DFT-r2SCAN run on CuSmP₂(114) surface in I4/mmm, #139 finished: surface energy = 0.96 J/m2
DFT-r2SCAN run on NiLaPN in P4/nmm, #129 finished: shear modulus = 88 GPa, Young's modulus = 223 GPa
DFT-r2SCAN run on A15 V3Si in Pm-3n, (210) surface finished: surface energy = 2.55 J/m2
DFT-r2SCAN run on Sn₃Pd₇Mn₂(100) surface in I4/mmm, #139 finished: work function = 4.56 eV